{"compound": "hafnon (hafnium(IV) silicate)", "system": "vanadium on the hafnium site, charge -1, spin 1, about Cs symmetry, nucleus: Si with 4 O at 1.62 to 1.63 Å, 2.85 Å from the atom with the most spin", "method": "HSE06", "remark": "the isotropic part lacks core polarization", "A_iso(²⁹Si) [MHz]": -0.92, "axial component b of the ²⁹Si hyperfine tensor (A∥ = a + 2b) [MHz]": -0.67}
{"compound": "5-layer WSe2 film in AbA BcB CbC AcA CbC stacking (anions uppercase, cations lowercase)", "system": "site order: bottom to top, uppercase = anion", "method": "rev-vdW-DF2", "remark": "not checked against measurements; sensitive to the choice of valence shells", "per-interface interlayer cohesive energy [meV/Å^2]": 22.63}